Relaxed structures from a DFT study of SiH3(NiPr2) adsorbed on bare rutile SnO2(110)

They can include metastable forms and reference structures, such as a clean host or a free molecule. Learned potentials proposed many of the starting structures, and made any amorphous part.

A slab (C6H17NO96SiSn48), relaxed in r2SCAN+rVV10 with the first 72 atoms held:
169
Lattice="11.7086 0 0 4.0184 10.9974 0 0 0 34" pbc="T T F"
O 7.163 0.916 5
O 9.784 2.749 5
O 12.405 4.582 5
O 3.318 6.415 5
O 5.939 8.248 5
O 8.56 10.081 5
Sn 5.852 0 6.164
Sn 8.473 1.833 6.164
Sn 11.095 3.666 6.164
Sn 13.716 5.498 6.164
Sn 4.628 7.331 6.164
Sn 7.25 9.164 6.164
O 9.682 0.104 6.285
O 4.644 1.728 6.286
O 12.303 1.937 6.285
O 7.265 3.561 6.286
O 3.216 3.77 6.285
O 9.886 5.394 6.286
O 5.837 5.603 6.285
O 12.507 7.226 6.286
O 8.458 7.436 6.285
O 3.42 9.059 6.286
O 11.079 9.269 6.285
O 6.041 10.892 6.286
Sn 11.706 0 6.57
Sn 2.619 1.833 6.57
Sn 5.24 3.666 6.57
Sn 7.861 5.498 6.57
Sn 10.482 7.331 6.57
Sn 13.104 9.164 6.57
O 7.163 0.916 7.616
O 9.784 2.749 7.616
O 12.405 4.582 7.616
O 3.318 6.415 7.616
O 5.939 8.248 7.616
O 8.56 10.08 7.616
O 11.706 0 8.556
O 2.619 1.833 8.556
O 5.24 3.666 8.556
O 7.861 5.499 8.556
O 10.482 7.332 8.556
O 13.103 9.165 8.556
Sn 7.163 0.916 9.634
Sn 9.784 2.749 9.634
Sn 12.405 4.582 9.634
Sn 3.317 6.415 9.634
Sn 5.939 8.248 9.634
Sn 8.56 10.081 9.634
O 9.226 0.756 9.745
O 5.099 1.077 9.744
O 11.848 2.589 9.745
O 7.72 2.91 9.744
O 2.76 4.421 9.745
O 10.341 4.743 9.744
O 5.381 6.254 9.745
O 12.962 6.576 9.744
O 8.002 8.087 9.745
O 3.875 8.409 9.744
O 10.623 9.92 9.745
O 6.496 10.242 9.744
Sn 1.308 0.916 9.898
Sn 3.929 2.749 9.898
Sn 6.551 4.582 9.898
Sn 9.172 6.415 9.898
Sn 11.793 8.248 9.898
Sn 14.414 10.081 9.898
O 11.706 0 11.166
O 2.619 1.833 11.166
O 5.24 3.666 11.166
O 7.861 5.498 11.166
O 10.482 7.331 11.166
O 13.104 9.164 11.166
O 7.155 0.905 11.719
O 9.788 2.747 11.715
O 12.406 4.579 11.717
O 3.321 6.413 11.714
O 5.953 8.252 11.721
O 8.559 10.076 11.733
Sn 8.472 1.83 12.971
Sn 11.095 3.663 12.984
Sn 2.009 5.496 12.979
Sn 4.633 7.333 12.975
Sn 7.257 9.166 13.022
Sn 9.864 10.989 13.011
O 9.643 0.16 13.141
O 4.682 1.673 13.145
O 12.264 1.993 13.143
O 7.305 3.503 13.127
O 3.178 3.826 13.142
O 9.927 5.333 13.133
O 5.799 5.656 13.146
O 12.549 7.168 13.132
O 3.459 9.004 13.13
O 6.079 10.839 13.149
Sn 2.621 1.831 13.248
Sn 5.243 3.663 13.249
Sn 7.862 5.493 13.248
Sn 10.486 7.326 13.247
O 8.423 7.486 13.159
Sn 13.107 9.162 13.245
O 11.043 9.32 13.154
Sn 4.017 10.995 13.246
O 7.17 0.937 14.316
O 9.782 2.753 14.325
O 12.404 4.583 14.327
O 3.313 6.412 14.318
O 5.918 8.243 14.322
O 8.563 10.087 14.372
O 11.695 0.008 15.266
O 2.615 1.85 15.268
O 5.248 3.662 15.271
O 7.88 5.447 15.268
O 10.514 7.29 15.265
O 13.13 9.146 15.262
Sn 7.174 0.927 16.294
Sn 9.789 2.755 16.306
Sn 12.409 4.574 16.307
Sn 3.311 6.409 16.297
Sn 5.925 8.242 16.311
Sn 8.578 10.056 16.395
O 7.938 8.091 16.478
O 10.643 9.985 16.503
O 6.519 10.176 16.547
O 9.201 0.817 16.598
O 5.164 1.033 16.6
O 11.813 2.639 16.604
O 7.771 2.86 16.626
O 2.723 4.469 16.603
O 10.389 4.69 16.637
O 5.329 6.298 16.588
O 12.996 6.511 16.627
O 3.897 8.345 16.574
Sn 1.319 0.903 16.692
Sn 3.942 2.738 16.71
Sn 6.55 4.583 16.722
Sn 9.166 6.417 16.691
Sn 11.802 8.258 16.695
Sn 14.417 10.08 16.71
O 2.631 1.806 17.883
O 5.235 3.67 17.896
O 7.85 5.53 17.891
O 10.431 7.417 17.869
O 13.111 9.16 17.887
O 4.036 10.982 17.885
H 8.658 9.859 18.325
H 5.404 9.207 18.71
H 6.339 7.65 18.987
C 5.612 8.37 19.389
H 4.575 0.956 19.481
H 4.671 7.834 19.531
H 8.525 7.749 19.576
Si 8.669 9.196 19.756
H 9.985 9.657 20.23
H 2.244 0.573 20.283
C 4.301 1.064 20.531
N 7.312 9.791 20.58
H 4.065 2.119 20.67
C 6.102 8.945 20.721
C 3.087 0.224 20.896
H 5.313 9.617 21.067
H 5.158 0.821 21.163
H 7.054 7.13 21.424
C 6.302 7.848 21.759
H 5.37 7.303 21.924
C 2.752 0.411 22.373
H 2.543 1.462 22.575
H 6.63 8.274 22.708
H 5.896 10.833 22.68
H 3.599 0.101 22.991

A slab (C6H17NO96SiSn48), relaxed in r2SCAN+rVV10 with the first 72 atoms held:
169
Lattice="11.7086 0 0 4.0184 10.9974 0 0 0 34" pbc="T T F"
O 7.163 0.916 5
O 9.784 2.749 5
O 12.405 4.582 5
O 3.318 6.415 5
O 5.939 8.248 5
O 8.56 10.081 5
Sn 5.852 0 6.164
Sn 8.473 1.833 6.164
Sn 11.095 3.666 6.164
Sn 13.716 5.498 6.164
Sn 4.628 7.331 6.164
Sn 7.25 9.164 6.164
O 9.682 0.104 6.285
O 4.644 1.728 6.286
O 12.303 1.937 6.285
O 7.265 3.561 6.286
O 3.216 3.77 6.285
O 9.886 5.394 6.286
O 5.837 5.603 6.285
O 12.507 7.226 6.286
O 8.458 7.436 6.285
O 3.42 9.059 6.286
O 11.079 9.269 6.285
O 6.041 10.892 6.286
Sn 11.706 0 6.57
Sn 2.619 1.833 6.57
Sn 5.24 3.666 6.57
Sn 7.861 5.498 6.57
Sn 10.482 7.331 6.57
Sn 13.104 9.164 6.57
O 7.163 0.916 7.616
O 9.784 2.749 7.616
O 12.405 4.582 7.616
O 3.318 6.415 7.616
O 5.939 8.248 7.616
O 8.56 10.08 7.616
O 11.706 0 8.556
O 2.619 1.833 8.556
O 5.24 3.666 8.556
O 7.861 5.499 8.556
O 10.482 7.332 8.556
O 13.103 9.165 8.556
Sn 7.163 0.916 9.634
Sn 9.784 2.749 9.634
Sn 12.405 4.582 9.634
Sn 3.317 6.415 9.634
Sn 5.939 8.248 9.634
Sn 8.56 10.081 9.634
O 9.226 0.756 9.745
O 5.099 1.077 9.744
O 11.848 2.589 9.745
O 7.72 2.91 9.744
O 2.76 4.421 9.745
O 10.341 4.743 9.744
O 5.381 6.254 9.745
O 12.962 6.576 9.744
O 8.002 8.087 9.745
O 3.875 8.409 9.744
O 10.623 9.92 9.745
O 6.496 10.242 9.744
Sn 1.308 0.916 9.898
Sn 3.929 2.749 9.898
Sn 6.551 4.582 9.898
Sn 9.172 6.415 9.898
Sn 11.793 8.248 9.898
Sn 14.414 10.081 9.898
O 11.706 0 11.166
O 2.619 1.833 11.166
O 5.24 3.666 11.166
O 7.861 5.498 11.166
O 10.482 7.331 11.166
O 13.104 9.164 11.166
O 7.174 0.922 11.717
O 9.788 2.751 11.732
O 12.395 4.574 11.722
O 3.316 6.413 11.714
O 5.94 8.247 11.717
O 8.559 10.078 11.714
Sn 5.853 0.001 12.968
Sn 8.482 1.838 13.009
Sn 11.09 3.661 13.021
Sn 13.711 5.496 12.978
Sn 4.628 7.33 12.979
Sn 7.249 9.164 12.984
O 9.645 0.158 13.149
O 4.683 1.672 13.131
O 7.302 3.507 13.147
O 3.177 3.825 13.142
O 5.797 5.659 13.139
O 12.545 7.172 13.135
O 8.418 7.493 13.14
O 3.459 9.001 13.134
O 11.039 9.325 13.137
O 6.082 10.835 13.136
Sn 2.621 1.832 13.249
O 12.266 1.989 13.155
Sn 5.239 3.665 13.249
O 9.923 5.341 13.151
Sn 7.861 5.498 13.249
Sn 10.483 7.332 13.245
Sn 13.104 9.163 13.246
Sn 4.018 10.994 13.249
O 7.143 0.912 14.311
O 12.417 4.594 14.328
O 3.324 6.416 14.318
O 5.938 8.248 14.327
O 8.558 10.083 14.323
O 9.777 2.751 14.372
O 2.647 1.811 15.268
O 5.233 3.669 15.269
O 7.848 5.513 15.268
O 10.475 7.35 15.264
O 13.108 9.147 15.263
O 4.036 10.963 15.266
Sn 7.148 0.908 16.287
Sn 12.414 4.592 16.317
Sn 3.327 6.419 16.298
Sn 5.942 8.246 16.308
Sn 8.552 10.079 16.304
Sn 9.789 2.734 16.394
O 9.157 0.767 16.522
O 11.848 2.647 16.509
O 5.128 1.015 16.613
O 7.728 2.835 16.573
O 2.735 4.488 16.598
O 10.398 4.705 16.564
O 5.352 6.309 16.608
O 13.014 6.537 16.562
O 7.965 8.14 16.609
O 3.92 8.355 16.617
O 10.574 9.968 16.6
O 6.53 10.183 16.623
Sn 1.304 0.924 16.698
Sn 3.93 2.753 16.717
Sn 6.557 4.571 16.712
Sn 9.182 6.408 16.694
Sn 11.794 8.25 16.704
Sn 14.405 10.081 16.705
O 11.669 0.051 17.877
O 2.603 1.85 17.887
O 5.24 3.669 17.893
O 7.894 5.47 17.882
O 10.498 7.312 17.885
O 13.105 9.153 17.888
H 9.863 2.602 18.338
H 12.421 4.026 18.724
H 12.48 5.833 18.94
C 12.367 4.867 19.435
H 10.251 5.108 19.45
H 8.206 3.507 19.739
Si 9.44 2.708 19.842
H 1.286 2.059 19.954
H 13.221 4.723 20.1
H 9.233 1.3 20.234
C 11.03 4.833 20.173
H 11.761 0.907 20.457
N 10.704 3.475 20.651
C 0.73 1.686 20.816
H 11.164 6.863 20.864
C 10.985 5.872 21.286
H 1.445 1.217 21.496
C 11.676 2.794 21.534
H 12.39 3.563 21.841
H 10.006 5.87 21.765
H 11.745 5.679 22.046
H 10.259 1.498 22.538
C 10.981 2.279 22.789
H 10.451 3.085 23.299
H 11.709 1.847 23.477

A slab (C6H17NO96SiSn48), relaxed in r2SCAN+rVV10 with the first 72 atoms held:
169
Lattice="11.7086 0 0 4.0184 10.9974 0 0 0 34" pbc="T T F"
O 7.163 0.916 5
O 9.784 2.749 5
O 12.405 4.582 5
O 3.318 6.415 5
O 5.939 8.248 5
O 8.56 10.081 5
Sn 5.852 0 6.164
Sn 8.473 1.833 6.164
Sn 11.095 3.666 6.164
Sn 13.716 5.498 6.164
Sn 4.628 7.331 6.164
Sn 7.25 9.164 6.164
O 9.682 0.104 6.285
O 4.644 1.728 6.286
O 12.303 1.937 6.285
O 7.265 3.561 6.286
O 3.216 3.77 6.285
O 9.886 5.394 6.286
O 5.837 5.603 6.285
O 12.507 7.226 6.286
O 8.458 7.436 6.285
O 3.42 9.059 6.286
O 11.079 9.269 6.285
O 6.041 10.892 6.286
Sn 11.706 0 6.57
Sn 2.619 1.833 6.57
Sn 5.24 3.666 6.57
Sn 7.861 5.498 6.57
Sn 10.482 7.331 6.57
Sn 13.104 9.164 6.57
O 7.163 0.916 7.616
O 9.784 2.749 7.616
O 12.405 4.582 7.616
O 3.318 6.415 7.616
O 5.939 8.248 7.616
O 8.56 10.08 7.616
O 11.706 0 8.556
O 2.619 1.833 8.556
O 5.24 3.666 8.556
O 7.861 5.499 8.556
O 10.482 7.332 8.556
O 13.103 9.165 8.556
Sn 7.163 0.916 9.634
Sn 9.784 2.749 9.634
Sn 12.405 4.582 9.634
Sn 3.317 6.415 9.634
Sn 5.939 8.248 9.634
Sn 8.56 10.081 9.634
O 9.226 0.756 9.745
O 5.099 1.077 9.744
O 11.848 2.589 9.745
O 7.72 2.91 9.744
O 2.76 4.421 9.745
O 10.341 4.743 9.744
O 5.381 6.254 9.745
O 12.962 6.576 9.744
O 8.002 8.087 9.745
O 3.875 8.409 9.744
O 10.623 9.92 9.745
O 6.496 10.242 9.744
Sn 1.308 0.916 9.898
Sn 3.929 2.749 9.898
Sn 6.551 4.582 9.898
Sn 9.172 6.415 9.898
Sn 11.793 8.248 9.898
Sn 14.414 10.081 9.898
O 11.706 0 11.166
O 2.619 1.833 11.166
O 5.24 3.666 11.166
O 7.861 5.498 11.166
O 10.482 7.331 11.166
O 13.104 9.164 11.166
O 7.166 0.914 11.716
O 9.785 2.746 11.715
O 12.42 4.587 11.72
O 3.322 6.414 11.736
O 5.927 8.235 11.722
O 8.56 10.077 11.713
Sn 8.476 1.831 12.983
Sn 11.099 3.667 12.971
Sn 2.018 5.504 13.018
Sn 4.622 7.324 13.027
Sn 7.245 9.159 12.974
Sn 9.871 10.995 12.978
O 9.643 0.161 13.142
O 4.684 1.668 13.131
O 12.264 1.992 13.14
O 7.307 3.502 13.132
O 9.927 5.336 13.127
O 12.545 7.172 13.145
O 8.42 7.489 13.144
O 3.457 9.005 13.149
O 11.039 9.324 13.141
O 6.08 10.837 13.13
Sn 2.62 1.829 13.245
Sn 5.243 3.661 13.246
O 3.18 3.822 13.155
Sn 7.866 5.495 13.246
O 5.802 5.653 13.16
Sn 10.483 7.328 13.247
Sn 13.104 9.162 13.248
Sn 4.018 10.996 13.246
O 7.162 0.918 14.326
O 9.782 2.752 14.325
O 12.386 4.579 14.319
O 5.949 8.268 14.323
O 8.562 10.086 14.316
O 3.309 6.416 14.385
O 11.704 0.012 15.266
O 2.625 1.806 15.263
O 5.265 3.621 15.263
O 7.901 5.462 15.265
O 10.482 7.32 15.267
O 13.091 9.175 15.266
Sn 7.167 0.91 16.305
Sn 9.779 2.745 16.305
Sn 12.394 4.575 16.297
Sn 5.95 8.258 16.31
Sn 8.568 10.084 16.295
Sn 3.329 6.401 16.418
O 2.695 4.434 16.534
O 5.393 6.314 16.479
O 9.189 0.805 16.603
O 5.146 1.022 16.622
O 11.801 2.634 16.597
O 7.754 2.848 16.631
O 10.371 4.677 16.625
O 12.975 6.5 16.591
O 7.982 8.147 16.569
O 3.936 8.372 16.562
O 10.591 9.971 16.599
O 6.549 10.196 16.585
Sn 1.308 0.913 16.712
Sn 3.916 2.743 16.695
Sn 6.549 4.586 16.683
Sn 9.17 6.413 16.717
Sn 11.793 8.23 16.704
Sn 14.422 10.069 16.693
O 2.621 1.822 17.888
O 5.188 3.727 17.865
O 7.832 5.52 17.886
O 10.473 7.34 17.892
O 13.118 9.138 17.873
O 4.015 10.986 17.886
H 3.466 6.361 18.393
H 6.397 7.794 18.823
H 5.235 9.201 18.948
H 5.631 5.69 19.297
C 6.05 8.649 19.427
H 6.902 9.326 19.525
Si 4.267 5.993 19.722
H 14.03 9.088 19.894
H 3.437 4.874 20.196
H 13.347 6.767 20.621
N 4.356 7.343 20.744
H 15.311 9.968 20.734
C 5.615 8.128 20.798
H 7.058 6.506 20.873
C 14.49 9.263 20.869
H 5.385 9.004 21.41
C 6.738 7.355 21.481
C 3.235 7.947 21.492
H 13.747 9.739 21.514
C 13.773 6.986 21.606
H 7.605 8.002 21.628
H 2.347 6.048 22.086
H 12.981 7.449 22.195
H 6.412 6.987 22.455
H 3.617 8.141 22.505

A slab (C6H17NO96SiSn48), relaxed in r2SCAN+rVV10 with the first 72 atoms held:
169
Lattice="11.7086 0 0 4.0184 10.9974 0 0 0 34" pbc="T T F"
O 7.163 0.916 5
O 9.784 2.749 5
O 12.405 4.582 5
O 3.318 6.415 5
O 5.939 8.248 5
O 8.56 10.081 5
Sn 5.852 0 6.164
Sn 8.473 1.833 6.164
Sn 11.095 3.666 6.164
Sn 13.716 5.498 6.164
Sn 4.628 7.331 6.164
Sn 7.25 9.164 6.164
O 9.682 0.104 6.285
O 4.644 1.728 6.286
O 12.303 1.937 6.285
O 7.265 3.561 6.286
O 3.216 3.77 6.285
O 9.886 5.394 6.286
O 5.837 5.603 6.285
O 12.507 7.226 6.286
O 8.458 7.436 6.285
O 3.42 9.059 6.286
O 11.079 9.269 6.285
O 6.041 10.892 6.286
Sn 11.706 0 6.57
Sn 2.619 1.833 6.57
Sn 5.24 3.666 6.57
Sn 7.861 5.498 6.57
Sn 10.482 7.331 6.57
Sn 13.104 9.164 6.57
O 7.163 0.916 7.616
O 9.784 2.749 7.616
O 12.405 4.582 7.616
O 3.318 6.415 7.616
O 5.939 8.248 7.616
O 8.56 10.08 7.616
O 11.706 0 8.556
O 2.619 1.833 8.556
O 5.24 3.666 8.556
O 7.861 5.499 8.556
O 10.482 7.332 8.556
O 13.103 9.165 8.556
Sn 7.163 0.916 9.634
Sn 9.784 2.749 9.634
Sn 12.405 4.582 9.634
Sn 3.317 6.415 9.634
Sn 5.939 8.248 9.634
Sn 8.56 10.081 9.634
O 9.226 0.756 9.745
O 5.099 1.077 9.744
O 11.848 2.589 9.745
O 7.72 2.91 9.744
O 2.76 4.421 9.745
O 10.341 4.743 9.744
O 5.381 6.254 9.745
O 12.962 6.576 9.744
O 8.002 8.087 9.745
O 3.875 8.409 9.744
O 10.623 9.92 9.745
O 6.496 10.242 9.744
Sn 1.308 0.916 9.898
Sn 3.929 2.749 9.898
Sn 6.551 4.582 9.898
Sn 9.172 6.415 9.898
Sn 11.793 8.248 9.898
Sn 14.414 10.081 9.898
O 11.706 0 11.166
O 2.619 1.833 11.166
O 5.24 3.666 11.166
O 7.861 5.498 11.166
O 10.482 7.331 11.166
O 13.104 9.164 11.166
O 7.164 0.914 11.715
O 9.797 2.755 11.72
O 12.404 4.579 11.731
O 3.308 6.406 11.72
O 5.94 8.247 11.715
O 8.561 10.08 11.718
Sn 5.853 -0.001 12.983
Sn 8.476 1.835 12.972
Sn 11.102 3.669 13.019
Sn 13.709 5.493 13.011
Sn 4.626 7.329 12.973
Sn 7.25 9.163 12.983
O 9.643 0.159 13.142
O 4.686 1.671 13.133
O 7.303 3.505 13.133
O 5.797 5.659 13.137
O 12.545 7.174 13.146
O 8.418 7.493 13.14
O 3.458 9.002 13.13
O 11.04 9.327 13.139
O 6.081 10.834 13.134
Sn 2.622 1.83 13.245
O 12.266 1.988 13.156
Sn 5.242 3.665 13.248
O 3.179 3.823 13.152
O 9.923 5.341 13.15
Sn 7.86 5.497 13.247
Sn 10.483 7.332 13.248
Sn 13.105 9.164 13.249
Sn 4.016 10.993 13.245
O 7.16 0.917 14.324
O 9.761 2.744 14.316
O 3.328 6.428 14.321
O 5.937 8.25 14.325
O 8.558 10.082 14.328
O 12.409 4.591 14.37
O 2.651 1.798 15.261
O 5.26 3.654 15.268
O 7.841 5.51 15.266
O 10.472 7.356 15.266
O 13.107 9.169 15.27
O 4.03 10.951 15.264
Sn 7.159 0.912 16.306
Sn 9.775 2.744 16.299
Sn 3.326 6.422 16.3
Sn 5.943 8.25 16.306
Sn 8.562 10.079 16.309
Sn 12.411 4.57 16.394
O 11.793 2.6 16.459
O 10.351 4.681 16.523
O 9.181 0.804 16.596
O 5.134 1.017 16.623
O 7.751 2.846 16.607
O 2.759 4.487 16.551
O 5.352 6.314 16.605
O 13.025 6.538 16.582
O 7.967 8.143 16.608
O 3.924 8.358 16.622
O 10.585 9.971 16.609
O 6.539 10.188 16.625
Sn 1.302 0.919 16.679
Sn 3.933 2.759 16.7
Sn 6.554 4.58 16.723
Sn 9.175 6.407 16.693
Sn 11.803 8.24 16.712
Sn 14.414 10.08 16.718
O 11.699 0.028 17.885
O 2.575 1.889 17.864
O 5.239 3.664 17.892
O 7.879 5.488 17.887
O 10.502 7.294 17.878
O 13.102 9.17 17.893
H 12.309 4.386 18.381
H 10.264 3.132 18.826
Si 11.251 4.022 19.497
H 10.733 5.362 19.813
H 2.077 1.315 19.958
H 11.291 1.372 19.95
H 2.819 3.861 20.321
H 13.624 5.385 20.406
H 5.316 10.902 20.68
C 1.477 0.974 20.802
C 11.84 1.689 20.843
N 11.96 3.166 20.759
C 2.297 4.543 20.994
H 2.042 1.108 21.728
C 12.864 3.836 21.72
H 3.016 4.951 21.707
H 10.9 0.214 22.106
C 11.029 1.298 22.074
H 10.042 1.764 22.06
H 11.675 5.619 22.076
H 1.585 3.042 22.335
C 12.101 4.785 22.638
H 11.539 1.601 22.992
H 11.288 4.265 23.145
H 12.771 5.203 23.392

A slab (C6H17NO96SiSn48), relaxed in r2SCAN+rVV10 with the first 72 atoms held:
169
Lattice="11.7086 0 0 4.0184 10.9974 0 0 0 34" pbc="T T F"
O 7.163 0.916 5
O 9.784 2.749 5
O 12.405 4.582 5
O 3.318 6.415 5
O 5.939 8.248 5
O 8.56 10.081 5
Sn 5.852 0 6.164
Sn 8.473 1.833 6.164
Sn 11.095 3.666 6.164
Sn 13.716 5.498 6.164
Sn 4.628 7.331 6.164
Sn 7.25 9.164 6.164
O 9.682 0.104 6.285
O 4.644 1.728 6.286
O 12.303 1.937 6.285
O 7.265 3.561 6.286
O 3.216 3.77 6.285
O 9.886 5.394 6.286
O 5.837 5.603 6.285
O 12.507 7.226 6.286
O 8.458 7.436 6.285
O 3.42 9.059 6.286
O 11.079 9.269 6.285
O 6.041 10.892 6.286
Sn 11.706 0 6.57
Sn 2.619 1.833 6.57
Sn 5.24 3.666 6.57
Sn 7.861 5.498 6.57
Sn 10.482 7.331 6.57
Sn 13.104 9.164 6.57
O 7.163 0.916 7.616
O 9.784 2.749 7.616
O 12.405 4.582 7.616
O 3.318 6.415 7.616
O 5.939 8.248 7.616
O 8.56 10.08 7.616
O 11.706 0 8.556
O 2.619 1.833 8.556
O 5.24 3.666 8.556
O 7.861 5.499 8.556
O 10.482 7.332 8.556
O 13.103 9.165 8.556
Sn 7.163 0.916 9.634
Sn 9.784 2.749 9.634
Sn 12.405 4.582 9.634
Sn 3.317 6.415 9.634
Sn 5.939 8.248 9.634
Sn 8.56 10.081 9.634
O 9.226 0.756 9.745
O 5.099 1.077 9.744
O 11.848 2.589 9.745
O 7.72 2.91 9.744
O 2.76 4.421 9.745
O 10.341 4.743 9.744
O 5.381 6.254 9.745
O 12.962 6.576 9.744
O 8.002 8.087 9.745
O 3.875 8.409 9.744
O 10.623 9.92 9.745
O 6.496 10.242 9.744
Sn 1.308 0.916 9.898
Sn 3.929 2.749 9.898
Sn 6.551 4.582 9.898
Sn 9.172 6.415 9.898
Sn 11.793 8.248 9.898
Sn 14.414 10.081 9.898
O 11.706 0 11.166
O 2.619 1.833 11.166
O 5.24 3.666 11.166
O 7.861 5.498 11.166
O 10.482 7.331 11.166
O 13.104 9.164 11.166
O 7.148 0.934 11.732
O 9.784 2.749 11.732
O 12.417 4.564 11.731
O 3.328 6.397 11.73
O 5.939 8.25 11.732
O 8.546 10.1 11.732
Sn 5.851 -0.001 12.996
Sn 8.472 1.834 12.998
Sn 11.093 3.666 13
Sn 13.713 5.499 12.994
Sn 4.629 7.333 12.995
Sn 7.249 9.164 13.001
O 9.633 0.157 13.156
O 4.674 1.682 13.222
Sn 2.61 1.827 13.227
O 12.264 1.987 13.189
O 7.302 3.513 13.189
Sn 5.248 3.671 13.235
O 3.182 3.816 13.225
O 9.932 5.342 13.16
Sn 7.873 5.508 13.231
O 5.802 5.656 13.191
O 12.546 7.17 13.167
O 8.424 7.499 13.156
O 3.452 8.998 13.156
O 11.038 9.327 13.165
O 6.072 10.84 13.19
Sn 15.709 10.988 13.227
Sn 10.485 7.335 13.259
Sn 13.098 9.162 13.257
O 3.324 6.405 14.344
O 7.15 0.926 14.353
O 9.779 2.751 14.353
O 12.413 4.577 14.351
O 5.939 8.246 14.36
O 8.555 10.092 14.353
O 2.587 1.803 15.316
O 5.276 3.681 15.327
O 7.906 5.538 15.263
O 10.483 7.343 15.3
O 13.095 9.16 15.297
O 15.673 10.96 15.256
Sn 7.162 0.918 16.338
Sn 9.778 2.752 16.341
Sn 12.398 4.589 16.337
Sn 3.309 6.433 16.322
Sn 8.563 10.072 16.336
Sn 5.939 8.249 16.351
O 9.187 0.817 16.647
Sn 1.222 0.858 16.606
O 11.836 2.628 16.601
Sn 3.916 2.745 16.561
O 7.729 2.874 16.642
Sn 6.638 4.646 16.629
O 13.008 6.509 16.635
O 3.916 8.358 16.646
O 6.532 10.224 16.65
O 5.095 1.063 16.68
O 2.754 4.44 16.659
O 10.377 4.682 16.652
O 5.336 6.276 16.671
O 7.958 8.145 16.662
Sn 11.791 8.252 16.747
O 10.575 9.994 16.658
Sn 14.381 10.063 16.749
Sn 9.201 6.438 16.761
O 0.006 0 17.899
O 5.27 3.61 17.921
O 7.861 5.5 17.913
O 10.505 7.331 17.944
O 13.096 9.154 17.942
O 2.562 1.877 17.951
H 10.589 2.355 18.836
H 5.014 3.964 18.779
H 11.9 4.681 18.904
H 1.971 4.81 19.083
Si 2.457 1.856 19.629
C 12.72 4.905 19.599
C 10.35 2.2 19.891
H 12.593 5.948 19.896
H 2.533 0.433 20.019
H 9.549 1.46 19.951
H 3.653 2.628 20.049
H 11.828 0.711 20.139
N 1.074 2.537 20.348
H 9.984 3.14 20.309
C 11.603 1.678 20.594
C 12.66 3.942 20.78
H 11.668 4.039 21.227
H 2.984 4.324 21.462
C 1.966 4.324 21.855
C 11.357 1.467 22.085
H 10.513 0.79 22.235
H 13.465 5.326 22.234
H 0.528 1.03 22.559
H 11.122 2.405 22.594
H 1.924 3.62 22.687
